DFT results

formula; system; theory; remark; result
amorphous In-Ga-Zn-O (In:Ga:Zn = 1:2:1); 36 Ga atoms, no defects, quench #7; r²SCAN; "such values missed their lab check; a learned potential made the glass"; "mean size of the quadrupole coupling C_Q of ⁷¹Ga (over all) 15.6 MHz; mean size of the quadrupole coupling C_Q of ⁷¹Ga (over the 20 bonded to 4 O) 15.1 MHz; mean size of the quadrupole coupling C_Q of ⁷¹Ga (over the 16 bonded to 5 O) 16.2 MHz"
amorphous In-Ga-Zn-O (In:Ga:Zn = 2:3:1); 36 Ga atoms, no defects, quench #7; HSE06 on r²SCAN geometries; "such values missed their lab check; a learned potential made the glass"; "mean size of the quadrupole coupling C_Q of ⁷¹Ga (over all) 18.4 MHz; mean size of the quadrupole coupling C_Q of ⁷¹Ga (over the 28 bonded to 4 O) 17.4 MHz; mean size of the quadrupole coupling C_Q of ⁷¹Ga (over the 8 bonded to 5 O) 22.0 MHz"
amorphous Ga-Zn oxide (Ga:Zn = 5:1); 60 Ga atoms, defect-free, quenched sample 5; HSE06 on r²SCAN geometries; "such values missed their lab check; a learned potential made the glass"; "mean size of the quadrupole coupling C_Q of ⁷¹Ga (over all) 17.4 MHz; mean size of the quadrupole coupling C_Q of ⁷¹Ga (over the 37 bonded to 4 O) 17.5 MHz; mean size of the quadrupole coupling C_Q of ⁷¹Ga (over the 22 bonded to 5 O) 17.2 MHz"